Calculated properties

Task: estimate the rev-vdW-DF2 result for Si₂Cl₆* → SiCl₂SiCl₃* + Cl* on NiSi(111) (Ni/Si-terminated) with 1.9 nm⁻² of preadsorbed N,N'-dimethylacetamidinate (1.54 nm² cell, Me-amd: N,N'-dimethylacetamidinate) (remark: this method missed its lab check on clean surfaces' barriers; the search may have missed a lower arrangement of the layer).
Answer: forward activation barrier from the adsorbed reactant 0.52 eV and transition-state energy referenced to the vapor-phase reactant -0.16 eV

Task: estimate the rev-vdW-DF2 result for SiH₃Cl* dissociation into SiH₃* and Cl* on the Si-terminated (112) surface of tetragonal WSi₂ with 6.4 preadsorbed Br atoms per nm² (simulation cell of 1.24 nm² in the surface plane) (remark: this method missed its lab check on clean surfaces' barriers; the surface itself rearranges; the layer has a lower arrangement that the search missed; the layer rearranges into a higher form than its reference, and a lower one may exist).
Answer: forward activation barrier from the adsorbed reactant 1.71 eV

Q: What does rev-vdW-DF2 give for the reaction SiHCl3* → SiCl3* + H* on Si-terminated tetragonal MoSi2(112) precovered with 16.9 F per nm² (1.24 nm² cell) (remark: this method missed its lab check on clean surfaces' barriers; the surface itself rearranges; the layer has a lower arrangement that the search missed; the layer rearranges into a higher form than its reference, and a lower one may exist; may include a further rebuilding of the surface; further bonds break past the saddle)?
A: The forward activation barrier from the adsorbed reactant is 3.42 eV.

Q: What does RPBE//rev-vdW-DF2 give for the reaction Ti(N(CH3)2)3(Cp)* → Ti(N(CH3)2)3* + (Cp)* on Si-terminated C54-TiSi2(111) precovered with 8.8 Si per nm² (simulation cell of 1.82 nm² in the surface plane) (remark: the search may have missed a lower arrangement of the layer; the reactant is unbound in this method, so this means little)?
A: The forward activation barrier from the adsorbed reactant is 1.11 eV.

Q: What does r²SCAN+rVV10//rev-vdW-DF2 give for the reaction Ru(C6H6)(chd)* → Ru(cyclo[CCHCHCHCHCH])(chd)* + H* on Al-terminated RuAl(100) precovered with 1.9 CH3CH(CH2)CH3 per nm² (1.61 nm² cell, chd: 1,3-cyclohexadiene) (remark: the same calculation in rev-vdW-DF2 missed its lab check on clean surfaces' barriers; the barrier may be too low, as DFT didn't follow the whole path)?
A: The forward activation barrier from the adsorbed reactant is 0.56 eV.

Q: What does r²SCAN+rVV10//rev-vdW-DF2 give for CH₃OH* dissociation to CH₃* + OH* on Ir(111) with 3.1 acac/nm² preadsorbed (1.61 nm² cell, acac: acetylacetonate) (remark: the same calculation in rev-vdW-DF2 missed its lab check on clean surfaces' barriers; the layer has a lower arrangement that the search missed; the search may have missed a lower arrangement of the layer; only an estimate, as no saddle converged)?
A: The forward activation barrier from the adsorbed reactant is 1.33 eV and the transition-state energy referenced to the vapor-phase reactant is 0.81 eV.

Q: What does r²SCAN+rVV10//rev-vdW-DF2 give for O atom transfer from adsorbed CH₃C(O)CHC(CH₂)O to the Al-terminated NiAl(100) surface, leaving CH₃CCHC(CH₂)O* (remark: the same calculation in rev-vdW-DF2 missed its lab check)?
A: The forward activation barrier from the adsorbed reactant is 0.51 eV.

Q: What does optB88-vdW//rev-vdW-DF2 give for the reaction Rh(C2H4)2(acac)* → Rh(C2H4)(acac)* + C2H4* on Rh(111) precovered with 11.4 Al per nm² (1.57 nm² cell, acac: acetylacetonate) (remark: the same calculation in rev-vdW-DF2 missed its lab check on clean surfaces' barriers; the surface itself rearranges; it may split as it lands; the layer has a lower arrangement that the search missed; the barrier may be far too high, as the path may not begin at the reactant's lowest pose; the search may have missed a lower arrangement of the layer)?
A: The forward activation barrier from the adsorbed reactant is 1.15 eV.